Simulation summary

* Ag2Au2SnSb (P4mm): LDA (remark: doubtful: it includes the strain energy of another functional's geometry) energy of mixing from Ag4SnSb and Au4SnSb in the P4mm structure -55.16 meV/atom